Computed values

[PBEsol + Boltzmann transport with a constant mean free path] MAX-phase Ti2GaC, r2SCAN structure (remark: not checked against measurements): three-axis-averaged transverse orbital Δρ/ρ(0) at Bℓ = 100 T nm (ℓ the mean free path) = 1.8 %, three-axis-averaged transverse orbital Δρ/ρ(0) at Bℓ = 1000 T nm (ℓ the mean free path) = 56 %, longitudinal orbital magnetoresistance Δρ/ρ at Bℓ = 100 T nm, averaged over three axes = 0.47 %, longitudinal orbital magnetoresistance Δρ/ρ at Bℓ = 1000 T nm, averaged over three axes = 8.2 %
[HSE06 + Boltzmann transport with a constant mean free path] β-Tl, r2SCAN structure (remark: not checked against measurements; the lattice has imaginary phonons at 295 K in one or more functionals): three-axis-averaged transverse orbital Δρ/ρ(0) at Bℓ = 100 T nm (ℓ the mean free path) = 0.79 %, three-axis-averaged transverse orbital Δρ/ρ(0) at Bℓ = 1000 T nm (ℓ the mean free path) = 21 %, longitudinal orbital magnetoresistance Δρ/ρ at Bℓ = 100 T nm, averaged over three axes = 0.62 %, longitudinal orbital magnetoresistance Δρ/ρ at Bℓ = 1000 T nm, averaged over three axes = 11 %
[PBEsol + Boltzmann transport with a constant mean free path] Ba3Al5 (space group P63/mmc), r2SCAN structure (remark: not checked against measurements): three-axis-averaged transverse orbital Δρ/ρ(0) at Bℓ = 100 T nm (ℓ the mean free path) = 3.0 %, three-axis-averaged transverse orbital Δρ/ρ(0) at Bℓ = 1000 T nm (ℓ the mean free path) = 54 %, longitudinal orbital magnetoresistance Δρ/ρ at Bℓ = 100 T nm, averaged over three axes = 1.5 %, longitudinal orbital magnetoresistance Δρ/ρ at Bℓ = 1000 T nm, averaged over three axes = 20 %
[PBEsol + Boltzmann transport with a constant mean free path] YNiAl3 (space group Pnma), r2SCAN structure, axes b < a < c (remark: not checked against measurements): three-axis-averaged transverse orbital Δρ/ρ(0) at Bℓ = 100 T nm (ℓ the mean free path) = 2.1 %, three-axis-averaged transverse orbital Δρ/ρ(0) at Bℓ = 1000 T nm (ℓ the mean free path) = 45 %, longitudinal orbital magnetoresistance Δρ/ρ at Bℓ = 100 T nm, averaged over three axes = 0.73 %, longitudinal orbital magnetoresistance Δρ/ρ at Bℓ = 1000 T nm, averaged over three axes = 13 %
[LAK + Boltzmann transport with a constant mean free path] TaPt3 (space group P21/m), r2SCAN structure, axes a < b < c (remark: not checked against measurements): three-axis-averaged transverse orbital Δρ/ρ(0) at Bℓ = 100 T nm (ℓ the mean free path) = 1.6 %, three-axis-averaged transverse orbital Δρ/ρ(0) at Bℓ = 1000 T nm (ℓ the mean free path) = 45 %, longitudinal orbital magnetoresistance Δρ/ρ at Bℓ = 100 T nm, averaged over three axes = 0.74 %, longitudinal orbital magnetoresistance Δρ/ρ at Bℓ = 1000 T nm, averaged over three axes = 18 %
[r2SCAN + Boltzmann transport with a constant mean free path] Cu2Mo3Se4 (space group P-1), r2SCAN structure, axes a < b < c (remark: not checked against measurements): three-axis-averaged transverse orbital Δρ/ρ(0) at Bℓ = 100 T nm (ℓ the mean free path) = 2.3 %, three-axis-averaged transverse orbital Δρ/ρ(0) at Bℓ = 1000 T nm (ℓ the mean free path) = 63 %, longitudinal orbital magnetoresistance Δρ/ρ at Bℓ = 100 T nm, averaged over three axes = 1.4 %, longitudinal orbital magnetoresistance Δρ/ρ at Bℓ = 1000 T nm, averaged over three axes = 30 %
[LAK + Boltzmann transport with a constant mean free path] Hf3As2 (space group Pnma), r2SCAN structure, axes b < c < a (remark: not checked against measurements): three-axis-averaged transverse orbital Δρ/ρ(0) at Bℓ = 100 T nm (ℓ the mean free path) = 2.7 %, three-axis-averaged transverse orbital Δρ/ρ(0) at Bℓ = 1000 T nm (ℓ the mean free path) = 50 %, longitudinal orbital magnetoresistance Δρ/ρ at Bℓ = 100 T nm, averaged over three axes = 1.2 %, longitudinal orbital magnetoresistance Δρ/ρ at Bℓ = 1000 T nm, averaged over three axes = 18 %
[LAK + Boltzmann transport with a constant mean free path] Zr5Pb3Sn (space group P63/mcm), r2SCAN structure (remark: not checked against measurements): three-axis-averaged transverse orbital Δρ/ρ(0) at Bℓ = 100 T nm (ℓ the mean free path) = 4.5 %, three-axis-averaged transverse orbital Δρ/ρ(0) at Bℓ = 1000 T nm (ℓ the mean free path) = 86 %, longitudinal orbital magnetoresistance Δρ/ρ at Bℓ = 100 T nm, averaged over three axes = 1.8 %, longitudinal orbital magnetoresistance Δρ/ρ at Bℓ = 1000 T nm, averaged over three axes = 23 %
[r2SCAN + Boltzmann transport with a constant mean free path] SrPtGe (space group P213), r2SCAN structure (remark: not checked against measurements): three-axis-averaged transverse orbital Δρ/ρ(0) at Bℓ = 100 T nm (ℓ the mean free path) = 0.97 %, three-axis-averaged transverse orbital Δρ/ρ(0) at Bℓ = 1000 T nm (ℓ the mean free path) = 44 %, longitudinal orbital magnetoresistance Δρ/ρ at Bℓ = 100 T nm, averaged over three axes = 0.39 %, longitudinal orbital magnetoresistance Δρ/ρ at Bℓ = 1000 T nm, averaged over three axes = 8.2 %
[HSE06 + Boltzmann transport with a constant mean free path] Mg3Pd (space group P63cm), r2SCAN structure (remark: not checked against measurements): three-axis-averaged transverse orbital Δρ/ρ(0) at Bℓ = 100 T nm (ℓ the mean free path) = 11 %, three-axis-averaged transverse orbital Δρ/ρ(0) at Bℓ = 1000 T nm (ℓ the mean free path) = 170 %, longitudinal orbital magnetoresistance Δρ/ρ at Bℓ = 100 T nm, averaged over three axes = 5.5 %, longitudinal orbital magnetoresistance Δρ/ρ at Bℓ = 1000 T nm, averaged over three axes = 50 %
[r2SCAN + SOC + Boltzmann transport with a constant mean free path] Li7Pb2 (space group P-3m1), r2SCAN structure (remark: not checked against measurements): three-axis-averaged transverse orbital Δρ/ρ(0) at Bℓ = 100 T nm (ℓ the mean free path) = 0.70 %, three-axis-averaged transverse orbital Δρ/ρ(0) at Bℓ = 1000 T nm (ℓ the mean free path) = 28 %, longitudinal orbital magnetoresistance Δρ/ρ at Bℓ = 100 T nm, averaged over three axes = 0.19 %, longitudinal orbital magnetoresistance Δρ/ρ at Bℓ = 1000 T nm, averaged over three axes = 4.6 %
[r2SCAN + Boltzmann transport with a constant mean free path] Mg3Ni2Ga (space group Fd-3m), r2SCAN structure (remark: not checked against measurements): three-axis-averaged transverse orbital Δρ/ρ(0) at Bℓ = 100 T nm (ℓ the mean free path) = 6.9 %, three-axis-averaged transverse orbital Δρ/ρ(0) at Bℓ = 1000 T nm (ℓ the mean free path) = 98 %, longitudinal orbital magnetoresistance Δρ/ρ at Bℓ = 100 T nm, averaged over three axes = 4.3 %, longitudinal orbital magnetoresistance Δρ/ρ at Bℓ = 1000 T nm, averaged over three axes = 41 %
[LAK + Boltzmann transport with a constant mean free path] CuAl2-type Mo2B, r2SCAN structure (remark: not checked against measurements; the lattice has imaginary phonons at 295 K in one or more functionals): three-axis-averaged transverse orbital Δρ/ρ(0) at Bℓ = 100 T nm (ℓ the mean free path) = 2.2 %, three-axis-averaged transverse orbital Δρ/ρ(0) at Bℓ = 1000 T nm (ℓ the mean free path) = 48 %, longitudinal orbital magnetoresistance Δρ/ρ at Bℓ = 100 T nm, averaged over three axes = 1.0 %, longitudinal orbital magnetoresistance Δρ/ρ at Bℓ = 1000 T nm, averaged over three axes = 16 %
[r2SCAN + SOC + Boltzmann transport with a constant mean free path] Ca3Ir4Ge4 (space group I-43m), r2SCAN structure (remark: not checked against measurements): three-axis-averaged transverse orbital Δρ/ρ(0) at Bℓ = 100 T nm (ℓ the mean free path) = 3.4 %, three-axis-averaged transverse orbital Δρ/ρ(0) at Bℓ = 1000 T nm (ℓ the mean free path) = 70 %, longitudinal orbital magnetoresistance Δρ/ρ at Bℓ = 100 T nm, averaged over three axes = 1.8 %, longitudinal orbital magnetoresistance Δρ/ρ at Bℓ = 1000 T nm, averaged over three axes = 27 %
[PBEsol + Boltzmann transport with a constant mean free path] D019 LaAl3, r2SCAN structure (remark: not checked against measurements): three-axis-averaged transverse orbital Δρ/ρ(0) at Bℓ = 100 T nm (ℓ the mean free path) = 3.3 %, three-axis-averaged transverse orbital Δρ/ρ(0) at Bℓ = 1000 T nm (ℓ the mean free path) = 72 %, longitudinal orbital magnetoresistance Δρ/ρ at Bℓ = 100 T nm, averaged over three axes = 1.4 %, longitudinal orbital magnetoresistance Δρ/ρ at Bℓ = 1000 T nm, averaged over three axes = 28 %
[LAK + Boltzmann transport with a constant mean free path] SrNi2Ge2 (space group I4/mmm), r2SCAN structure (remark: not checked against measurements): three-axis-averaged transverse orbital Δρ/ρ(0) at Bℓ = 100 T nm (ℓ the mean free path) = 1.3 %, three-axis-averaged transverse orbital Δρ/ρ(0) at Bℓ = 1000 T nm (ℓ the mean free path) = 33 %, longitudinal orbital magnetoresistance Δρ/ρ at Bℓ = 100 T nm, averaged over three axes = 0.78 %, longitudinal orbital magnetoresistance Δρ/ρ at Bℓ = 1000 T nm, averaged over three axes = 14 %
[r2SCAN + Boltzmann transport with a constant mean free path] HfCo3B2 (space group P6/mmm), r2SCAN structure (remark: not checked against measurements; the lattice has imaginary phonons at 295 K in one or more functionals): three-axis-averaged transverse orbital Δρ/ρ(0) at Bℓ = 100 T nm (ℓ the mean free path) = 2.1 %, three-axis-averaged transverse orbital Δρ/ρ(0) at Bℓ = 1000 T nm (ℓ the mean free path) = 42 %, longitudinal orbital magnetoresistance Δρ/ρ at Bℓ = 100 T nm, averaged over three axes = 1.2 %, longitudinal orbital magnetoresistance Δρ/ρ at Bℓ = 1000 T nm, averaged over three axes = 19 %
[LAK + Boltzmann transport with a constant mean free path] La2Rh2In (space group P4/mbm), r2SCAN structure (remark: not checked against measurements): three-axis-averaged transverse orbital Δρ/ρ(0) at Bℓ = 100 T nm (ℓ the mean free path) = 2.9 %, three-axis-averaged transverse orbital Δρ/ρ(0) at Bℓ = 1000 T nm (ℓ the mean free path) = 76 %, longitudinal orbital magnetoresistance Δρ/ρ at Bℓ = 100 T nm, averaged over three axes = 1.1 %, longitudinal orbital magnetoresistance Δρ/ρ at Bℓ = 1000 T nm, averaged over three axes = 19 %
[r2SCAN + SOC + Boltzmann transport with a constant mean free path] NaAg2 (space group Fd-3m), r2SCAN structure (remark: not checked against measurements): three-axis-averaged transverse orbital Δρ/ρ(0) at Bℓ = 100 T nm (ℓ the mean free path) = 1.1 %, three-axis-averaged transverse orbital Δρ/ρ(0) at Bℓ = 1000 T nm (ℓ the mean free path) = 36 %, longitudinal orbital magnetoresistance Δρ/ρ at Bℓ = 100 T nm, averaged over three axes = 0.41 %, longitudinal orbital magnetoresistance Δρ/ρ at Bℓ = 1000 T nm, averaged over three axes = 22 %
[LAK + Boltzmann transport with a constant mean free path] TlTe (space group I4/mcm), r2SCAN structure (remark: not checked against measurements; without dispersion, so weakly bound layers or chains may lie too far apart): three-axis-averaged transverse orbital Δρ/ρ(0) at Bℓ = 100 T nm (ℓ the mean free path) = 3.4 %, three-axis-averaged transverse orbital Δρ/ρ(0) at Bℓ = 1000 T nm (ℓ the mean free path) = 52 %, longitudinal orbital magnetoresistance Δρ/ρ at Bℓ = 100 T nm, averaged over three axes = 1.7 %, longitudinal orbital magnetoresistance Δρ/ρ at Bℓ = 1000 T nm, averaged over three axes = 13 %
[r2SCAN + Boltzmann transport with a constant mean free path] SrAg2Si2 (space group I4/mmm), r2SCAN structure (remark: not checked against measurements): three-axis-averaged transverse orbital Δρ/ρ(0) at Bℓ = 100 T nm (ℓ the mean free path) = 0.44 %, three-axis-averaged transverse orbital Δρ/ρ(0) at Bℓ = 1000 T nm (ℓ the mean free path) = 19 %, longitudinal orbital magnetoresistance Δρ/ρ at Bℓ = 100 T nm, averaged over three axes = 0.25 %, longitudinal orbital magnetoresistance Δρ/ρ at Bℓ = 1000 T nm, averaged over three axes = 12 %
[LAK + Boltzmann transport with a constant mean free path] Ir2Al9 (space group P21/c), r2SCAN structure, axes a < b < c (remark: not checked against measurements): three-axis-averaged transverse orbital Δρ/ρ(0) at Bℓ = 100 T nm (ℓ the mean free path) = 2.5 %, three-axis-averaged transverse orbital Δρ/ρ(0) at Bℓ = 1000 T nm (ℓ the mean free path) = 56 %, longitudinal orbital magnetoresistance Δρ/ρ at Bℓ = 100 T nm, averaged over three axes = 1.3 %, longitudinal orbital magnetoresistance Δρ/ρ at Bℓ = 1000 T nm, averaged over three axes = 25 %
[LAK + Boltzmann transport with a constant mean free path] CaPd5 (space group P6/mmm), r2SCAN structure (remark: not checked against measurements): three-axis-averaged transverse orbital Δρ/ρ(0) at Bℓ = 100 T nm (ℓ the mean free path) = 2.1 %, three-axis-averaged transverse orbital Δρ/ρ(0) at Bℓ = 1000 T nm (ℓ the mean free path) = 43 %, longitudinal orbital magnetoresistance Δρ/ρ at Bℓ = 100 T nm, averaged over three axes = 1.0 %, longitudinal orbital magnetoresistance Δρ/ρ at Bℓ = 1000 T nm, averaged over three axes = 17 %
[r2SCAN + Boltzmann transport with a constant mean free path] Pt2CuAl (space group P4/mmm), r2SCAN structure (remark: not checked against measurements): three-axis-averaged transverse orbital Δρ/ρ(0) at Bℓ = 100 T nm (ℓ the mean free path) = 1.7 %, three-axis-averaged transverse orbital Δρ/ρ(0) at Bℓ = 1000 T nm (ℓ the mean free path) = 58 %, longitudinal orbital magnetoresistance Δρ/ρ at Bℓ = 100 T nm, averaged over three axes = 0.81 %, longitudinal orbital magnetoresistance Δρ/ρ at Bℓ = 1000 T nm, averaged over three axes = 21 %
[HSE06 + Boltzmann transport with a constant mean free path] Li2Ca (space group Fd-3m), r2SCAN structure (remark: not checked against measurements): three-axis-averaged transverse orbital Δρ/ρ(0) at Bℓ = 100 T nm (ℓ the mean free path) = 4.2 %, three-axis-averaged transverse orbital Δρ/ρ(0) at Bℓ = 1000 T nm (ℓ the mean free path) = 70 %, longitudinal orbital magnetoresistance Δρ/ρ at Bℓ = 100 T nm, averaged over three axes = 2.5 %, longitudinal orbital magnetoresistance Δρ/ρ at Bℓ = 1000 T nm, averaged over three axes = 36 %
[r2SCAN + SOC + Boltzmann transport with a constant mean free path] LaPd2Ga2 (space group P4/nmm), r2SCAN structure (remark: not checked against measurements; a lower, magnetic state may exist): three-axis-averaged transverse orbital Δρ/ρ(0) at Bℓ = 100 T nm (ℓ the mean free path) = 3.4 %, three-axis-averaged transverse orbital Δρ/ρ(0) at Bℓ = 1000 T nm (ℓ the mean free path) = 78 %, longitudinal orbital magnetoresistance Δρ/ρ at Bℓ = 100 T nm, averaged over three axes = 1.2 %, longitudinal orbital magnetoresistance Δρ/ρ at Bℓ = 1000 T nm, averaged over three axes = 20 %
[LAK + Boltzmann transport with a constant mean free path] ScPtIn (space group P-62m), r2SCAN structure (remark: not checked against measurements): three-axis-averaged transverse orbital Δρ/ρ(0) at Bℓ = 100 T nm (ℓ the mean free path) = 1.2 %, three-axis-averaged transverse orbital Δρ/ρ(0) at Bℓ = 1000 T nm (ℓ the mean free path) = 25 %, longitudinal orbital magnetoresistance Δρ/ρ at Bℓ = 100 T nm, averaged over three axes = 0.52 %, longitudinal orbital magnetoresistance Δρ/ρ at Bℓ = 1000 T nm, averaged over three axes = 8.9 %
[r2SCAN + Boltzmann transport with a constant mean free path] LuPdSn (space group P-62m), r2SCAN structure (remark: not checked against measurements): three-axis-averaged transverse orbital Δρ/ρ(0) at Bℓ = 100 T nm (ℓ the mean free path) = 1.3 %, three-axis-averaged transverse orbital Δρ/ρ(0) at Bℓ = 1000 T nm (ℓ the mean free path) = 34 %, longitudinal orbital magnetoresistance Δρ/ρ at Bℓ = 100 T nm, averaged over three axes = 0.61 %, longitudinal orbital magnetoresistance Δρ/ρ at Bℓ = 1000 T nm, averaged over three axes = 14 %
[LAK + Boltzmann transport with a constant mean free path] Pt3Si (space group Pnma), r2SCAN structure, axes c < a < b (remark: not checked against measurements): three-axis-averaged transverse orbital Δρ/ρ(0) at Bℓ = 100 T nm (ℓ the mean free path) = 4.4 %, three-axis-averaged transverse orbital Δρ/ρ(0) at Bℓ = 1000 T nm (ℓ the mean free path) = 100 %, longitudinal orbital magnetoresistance Δρ/ρ at Bℓ = 100 T nm, averaged over three axes = 2.8 %, longitudinal orbital magnetoresistance Δρ/ρ at Bℓ = 1000 T nm, averaged over three axes = 39 %
[r2SCAN + Boltzmann transport with a constant mean free path] Pt2NiGe (space group Fmmm), r2SCAN structure, axes a < b < c (remark: not checked against measurements): three-axis-averaged transverse orbital Δρ/ρ(0) at Bℓ = 100 T nm (ℓ the mean free path) = 3.6 %, three-axis-averaged transverse orbital Δρ/ρ(0) at Bℓ = 1000 T nm (ℓ the mean free path) = 95 %, longitudinal orbital magnetoresistance Δρ/ρ at Bℓ = 100 T nm, averaged over three axes = 1.3 %, longitudinal orbital magnetoresistance Δρ/ρ at Bℓ = 1000 T nm, averaged over three axes = 16 %
[PBEsol + Boltzmann transport with a constant mean free path] LuNi2Al3 (space group P6/mmm), r2SCAN structure (remark: not checked against measurements): three-axis-averaged transverse orbital Δρ/ρ(0) at Bℓ = 100 T nm (ℓ the mean free path) = 6.0 %, three-axis-averaged transverse orbital Δρ/ρ(0) at Bℓ = 1000 T nm (ℓ the mean free path) = 99 %, longitudinal orbital magnetoresistance Δρ/ρ at Bℓ = 100 T nm, averaged over three axes = 2.7 %, longitudinal orbital magnetoresistance Δρ/ρ at Bℓ = 1000 T nm, averaged over three axes = 32 %
[HSE06 + Boltzmann transport with a constant mean free path] TaB (space group Cmcm), r2SCAN structure, axes c < a < b (remark: not checked against measurements): three-axis-averaged transverse orbital Δρ/ρ(0) at Bℓ = 100 T nm (ℓ the mean free path) = 1.5 %, three-axis-averaged transverse orbital Δρ/ρ(0) at Bℓ = 1000 T nm (ℓ the mean free path) = 50 %, longitudinal orbital magnetoresistance Δρ/ρ at Bℓ = 100 T nm, averaged over three axes = 0.92 %, longitudinal orbital magnetoresistance Δρ/ρ at Bℓ = 1000 T nm, averaged over three axes = 27 %